At the LDA level, P42/nmc-phase ZrO$_{2}$ whose cation sites are 12.5% Ga and whose O sites are 3.12% vacant, the vacancies compensating the dopant (coherent with the (111) plane of the polar phase at 0% biaxial strain, in its own most stable orientation, one SQS supercell (Zr$_{28}$Ga$_{4}$O$_{62}$)) (remark: not checked against measurements; the tetragonal cell is distorted, and is tetragonal only on average) shows a calculated band gap (counting any defect levels) of 3.70 eV.
According to HSE06 on r2SCAN+rVV10 geometries, wurtzite ZnO:Si with 2.08% cation-site substitution and 2.08% of cation sites vacant for charge compensation (zero pressure, one Zn$_{46}$SiO$_{48}$ SQS) (remark: this method missed its lab check) has a calculated band gap (counting any defect levels) of 2.46 eV.
According to r2SCAN, antipolar o-Hf$_{0.5}$Zr$_{0.5}$O$_{2}$ (Pbca) with 6.25% of cation sites occupied by Ba and 12.5% by Ta (zero pressure, one Hf$_{13}$Zr$_{13}$Ta$_{4}$Ba$_{2}$O$_{64}$ SQS) (remark: not checked against measurements) has a calculated band gap (counting any defect levels) of 3.39 eV.
At the r2SCAN level, NaCl-type Zn$_{0.67}$Mg$_{0.33}$O with Si on 4.17% of cation sites, compensated by 4.17% cation-site vacancies (zero pressure, one Zn$_{28}$Mg$_{16}$Si$_{2}$O$_{48}$ SQS) (remark: the same calculation in HSE06 missed its lab check) shows a calculated band gap (counting any defect levels) of 2.51 eV.
At the HSE06 level, wurtzite ZnO:Zr with 4.17% cation-site substitution and 4.17% of cation sites vacant for charge compensation (zero pressure, one Zn$_{44}$Zr$_{2}$O$_{48}$ SQS) (remark: this method missed its lab check) shows a calculated band gap (counting any defect levels) of 2.25 eV.
At the HSE06 on r2SCAN+rVV10 geometries level, polar orthorhombic (Pca21) Hf0.5Zr0.5O2 with Er on 6.25% of the cation sites and compensating vacancies on 1.56% of the O sites (clamped to the polar phase's (001) plane at 0% biaxial strain, in its own lowest orientation, one quasi-random Hf15Zr15Er2O63 cell) (remark: not checked against measurements; 4f levels left out) shows a calculated band gap (counting any defect levels) of 4.90 eV.
According to HSE06 on r2SCAN+rVV10 geometries, tetragonal (P42/nmc) Hf0.5Zr0.5O2 with La on 9.38% of the cation sites and P on 9.38% of the cation sites (stress-free, one quasi-random Hf13Zr13La3P3O64 cell) (remark: not checked against measurements; the tetragonal cell is distorted, and is tetragonal only on average) has a calculated band gap (counting any defect levels) of 5.44 eV.
According to HSE06 on r2SCAN+rVV10 geometries, Ca-doped wurtzite ZnO with Ca on 25% of cation sites ((0001) layer biaxially strained by +2%, one Zn$_{36}$Ca$_{12}$O$_{48}$ quasirandom cell, no configurational averaging) (remark: this method missed its lab check) has a calculated band gap (counting any defect levels) of 3.10 eV.